{"compound": "B6BeHo2Ni2", "space_group": "Cmmm", "method": "r2SCAN meta-GGA", "ρ_ph(300 K) along the best-conducting direction (r2SCAN) [uOhm cm]": 27.18, "r2SCAN electrical resistivity anisotropy ratio (max/min)": 1.31, "ρ_ph(77 K) from Ziman's formula with r2SCAN [uOhm cm]": 2.56, "phonon-limited TCR at 300 K [% per K]": 0.47, "r2SCAN Drude scattering time τ at 300 K [fs]": 12.6, "intraband plasma energy at the r2SCAN level [eV]": 3.50}
{"compound": "Ba2NiSi3", "space_group": "P-62m", "method": "r2SCAN meta-GGA", "ρ_ph(300 K) along the best-conducting direction (r2SCAN) [uOhm cm]": 20.90}
{"compound": "Be3Ni2Pd", "space_group": "P4/mmm", "method": "r2SCAN meta-GGA", "ρ_ph(300 K) along the best-conducting direction (r2SCAN) [uOhm cm]": 6.22, "r2SCAN electrical resistivity anisotropy ratio (max/min)": 1.65, "ρ_ph(77 K) from Ziman's formula with r2SCAN [uOhm cm]": 0.75, "temperature coefficient of resistivity (TCR) due to electron-phonon scattering at 300 K, calculated with r2SCAN [% per K]": 0.42, "r2SCAN Drude scattering time τ at 300 K [fs]": 20.1, "intraband plasma energy at the r2SCAN level [eV]": 5.83}
{"compound": "NiAs-type RhTe", "method": "r2SCAN meta-GGA", "ρ_ph(300 K) along the best-conducting direction (r2SCAN) [uOhm cm]": 21.70}
{"compound": "H3LaRh", "space_group": "Pm-3m", "method": "r2SCAN meta-GGA", "ρ_ph(300 K) along the best-conducting direction (r2SCAN) [uOhm cm]": 18.06, "r2SCAN electrical resistivity anisotropy ratio (max/min)": 1, "ρ_ph(77 K) from Ziman's formula with r2SCAN [uOhm cm]": 3.13, "phonon-limited TCR at 300 K [% per K]": 0.45, "r2SCAN Drude scattering time τ at 300 K [fs]": 8.2, "intraband plasma energy at the r2SCAN level [eV]": 5.74}
{"compound": "B2NbTi", "space_group": "Amm2", "method": "r2SCAN meta-GGA", "ρ_ph(300 K) along the best-conducting direction (r2SCAN) [uOhm cm]": 7.37, "r2SCAN electrical resistivity anisotropy ratio (max/min)": 3.3, "ρ_ph(77 K) from Ziman's formula with r2SCAN [uOhm cm]": 0.68, "phonon-limited TCR at 300 K [% per K]": 0.48, "r2SCAN Drude scattering time τ at 300 K [fs]": 15.9, "intraband plasma energy at the r2SCAN level [eV]": 4.77}